When B$_4$N$_3$As (No. 156) is calculated with LDA, the mean density of states in a window of roughly ±0.2 eV centred on E$_F$ is 0.149 states/eV per atom.